| formula | space group | method | mean distance from the O site to its 5 nearest neighbours [Å] |
|---|---|---|---|
| Ca2Sc3O6 | C2/m | r2SCAN | 2.248 |